Computed values

When In3GaN4 (P3m1) (ε_[0001] = +1.6%, uniaxial) is calculated with PET-OMat-S (machine-learned potential), the E(ε) − E(0) is 2.348 meV per atom and the tension-positive uniaxial stress is 3.223 GPa.

We ran LDA on Mg2SiGeO6 (R3) (+1.5% biaxial strain in the (0001) plane) and found that its E(ε) − E(0) is 6.131 meV per atom and its direction-averaged in-plane stress σ_ip (positive for tension) is 7.483 GPa.

We ran GGA-PBEsol on ZnSiN2 (R3m) ((0001)-plane biaxial strain: +2.4%) and found that its E(ε) − E(0) is 14.50 meV per atom and its direction-averaged in-plane stress σ_ip (positive for tension) is 9.097 GPa.

When 15R-ZnS (ε_[1-100] = -1%, uniaxial) is calculated with GGA-PBE, the E(ε) − E(0) is 0.645 meV per atom and the tension-positive uniaxial stress is -0.889 GPa.

When Hf2ZrS3Se3 (P3m1) (+0.75% biaxial strain in the (0001) plane) is calculated with rev-vdW-DF2, the E(ε) − E(0) is 1.125 meV per atom and the direction-averaged in-plane stress σ_ip (positive for tension) is 1.096 GPa.

When a two-dimensional structure of WS2 (uniaxial strain of -1.5% in the sheet plane, transverse to the shortest primitive vector) is calculated with GFN1-xTB (tight binding), the E(ε) − E(0) is 2.881 meV per atom and the uniaxial stress as force per unit width (positive for tension) is -2.074 N/m.

When Mn5O8 (C2/m) (-3.6% strain along the [010] axis, no transverse cell relaxation) is calculated with GGA-PBEsol (remark: doubtful: this method may have relaxed the cell to another structure than the given one), the E(ε) − E(0) is 14.05 meV per atom and the tension-positive uniaxial stress is -12.14 GPa.

We ran r²SCAN on Hf5NbC6 (C2/m) (+2% biaxial strain parallel to (001), zero out-of-plane strain) (remark: doubtful) and found that its E(ε) − E(0) is 18.98 meV per atom.